First-principles data

According to PBEsol, Rb2KNb3O9 in P3m1 (at 3 GPa) has a median energy of the optical transitions of 5.413 eV. At the HSE06+D3(BJ) level, C18H12AuS12 in P-1, no. 2 shows a formation energy of 0.06 eV per atom.